First-principles data

hydrogenated amorphous silicon nitride (SiN:H) with 20% H (modelled as Si44N62H26), reaction Si-H + H2 → Si-H + H2 of one molecule with one Si-H bond, at one 1.49 Å bond picked for a low transition state, with the attacked Si bonded to 1 H and 3 N, and the leaving H to 1 Si, with the molecule beside it, before it reacts by r2SCAN+rVV10 (remark: the glass is a bond-switching model) -> net charge on the attacked Si by Bader partitioning 3.00 e, atoms-in-molecules (AIM) net charge of the leaving hydrogen -0.69 e, Bader charge on the attacking H atom of the molecule -0.05 e, q_Bader(transferred H) 0.03 e
amorphous SiOCN (hydrogen content 11 at.%, cell composition Si40O40N18C10H14), reaction Si-O + H2O → Si-OH + H-O of one molecule with one Si-O bond, at one 1.62 Å bond picked as typical, with the attacked Si bonded to 3 O and 1 N, and the leaving O to 2 Si at an angle of 120° to the bond, at the transition state by r2SCAN+rVV10 (remark: the glass is a bond-switching model; the attacked bond doesn't fully break) -> net charge on the attacked Si by Bader partitioning 3.22 e, atoms-in-molecules (AIM) net charge of the leaving oxygen -1.57 e, Bader charge on the O atom of the molecule -1.35 e, q_Bader(transferred H) 0.67 e